| compound | space group | theory | remark | formation enthalpy [eV/atom] |
|---|---|---|---|---|
| AlPOTeSe₂ | P1, no. 1 | mBEEF | - | -0.9 |
| GaAl₄P₂N₃ | C2, no. 5 | RPA@r2SCAN | - | -1.0 |
| Hf2GaAs3 | P-4m2 | GGA-PBEsol | - | -0.8 |
| MgSi₂O₅ | Cmcm, no. 63 | HSE | - | -2.7 |
| ordered PbS₀.₂₅Se₀.₇₅ | P4/mmm, no. 123 | LDA | - | -0.5 |
| BaPb₂O₃ | Immm, no. 71 | HSE | - | -1.4 |
| MgHf₃N₄ | Pm3̄m, no. 221 | LDA | - | -2.1 |
| Ta₂V₂W₃ | R3̄m, no. 166 | LDA | doubtful: it includes the strain energy of another functional's geometry | 0.0 |
| YCuSnS₃ | P2₁/m, no. 11 | GGA-PBEsol | - | -1.1 |
| Ti₃V₃C₂N₄ | P3m1, no. 156 | r²SCAN | - | -1.3 |
| CaNi2AgZn2 | P-3m1 | SevenNet-l3i5 (machine-learned potential) | - | -0.2 |
| BaSr₂O₃ | Immm, no. 71 | HSE | - | -2.5 |